Computed values

hexagonal Rb3Bi (space group P63/mmc) was studied in PET-MAD-S 1.6 (machine-learned potential), where its E_f equals -0.4 eV/atom.

Within r2SCAN, CdGeSe2 (space group P4mm) (remark: doubtful: it includes the strain energy of another functional's geometry) is found to have an E_f of -0.1 eV/atom.

Ga4NPAs2 (space group R3m) was studied in PBEsol, where its E_f equals -0.2 eV/atom.

LiPdGa2 (space group Fm-3m) was studied in vdW-DF2, where its E_f equals -0.4 eV/atom.

Within SevenNet-0 (machine-learned potential), Sr3Hf2TiO9 (space group P-3m1) is found to have an E_f of -3.3 eV/atom.

Within PBEsol, BaGeO3 (space group P63/mmc) is found to have an E_f of -2.3 eV/atom.

Within PET-OMat-S (machine-learned potential), Ce4AuAgCu2 (space group Pmmm) is found to have an E_f of -0.2 eV/atom.

Within PBE, YScSi2O7 (space group C2) is found to have an E_f of -3.1 eV/atom.

Within PBE+D3(BJ), Sr2NCl (space group R-3m) is found to have an E_f of -1.6 eV/atom.

Within PBE, Li2AgSb (space group Cmcm) is found to have an E_f of -0.4 eV/atom.

K2TiWO6 (space group P4/mmm) was studied in PBEsol, where its E_f equals -2.5 eV/atom.

Within LDA, Ge2As2Te5 (space group P3m1) (P3m1 order with 29% unlike pairs) (remark: doubtful: it includes the strain energy of another functional's geometry) is found to have an E_f of 0.0 eV/atom.

Within PET-OMat-S (machine-learned potential), SiGe9 (space group Imm2) is found to have an E_f of 0.0 eV/atom.

K2BiNbO6 (space group Fm-3m) was studied in PBEsol, where its E_f equals -1.9 eV/atom.

Within SevenNet-l3i5 (machine-learned potential), YAlGa (space group Cmcm) is found to have an E_f of -0.6 eV/atom.

Within PBE, K3Re2OBr10 (space group I4/mmm) is found to have an E_f of -1.1 eV/atom.

LiNbO2 (space group P-3m1) was studied in PBEsol, where its E_f equals -2.0 eV/atom.

Within PBE, NbW2SiGe5 (space group Cm) (remark: doubtful: it includes the strain energy of another functional's geometry) is found to have an E_f of -0.1 eV/atom.

TaNbVN3 (space group Pm) was studied in r2SCAN, where its E_f equals -1.3 eV/atom.

MgSnO3 (space group R-3) (R-3 order with 38% unlike pairs) was studied in MACE-MPA-0 (machine-learned potential), where its E_f equals -2.2 eV/atom.

Within PBEsol, Cu2RhPt (space group P3m1) is found to have an E_f of 0.0 eV/atom.

PbSi5Ge6 (space group C2) was studied in SevenNet-l3i5 (machine-learned potential), where its E_f equals 0.1 eV/atom.

Within PBE+U, FeReO3F2 (space group Cmcm) is found to have an E_f of -2.2 eV/atom.

In3AlN2As2 (space group C2) was studied in LDA, where its E_f equals -0.4 eV/atom.

Within r2SCAN, Ru4GeSi3 (space group R3) (remark: doubtful: it includes the strain energy of another functional's geometry) is found to have an E_f of -0.5 eV/atom.

PdCo (space group P3m1) was studied in PET-OMat-S (machine-learned potential), where its E_f equals 0.0 eV/atom.

W3MoSe4Te4 (space group Cm) was studied in LDA (remark: doubtful: it includes the strain energy of another functional's geometry), where its E_f equals -0.4 eV/atom.

Ba2ZrPbO6 (space group P4/mmm) was studied in PBE, where its E_f equals -2.4 eV/atom.

Within rVV10, Ta3CN2 (space group Amm2) (remark: doubtful: it includes the strain energy of another functional's geometry) is found to have an E_f of -0.9 eV/atom.

Within MACE-MPA-0 (machine-learned potential), HfGeO4 (space group I-4m2) is found to have an E_f of -2.7 eV/atom.

Within r2SCAN, RuNiGe2 (space group Pmn21) is found to have an E_f of -0.3 eV/atom.

Within LDA, PdPtSeTe (space group Pmm2) (remark: doubtful: it includes the strain energy of another functional's geometry) is found to have an E_f of -0.1 eV/atom.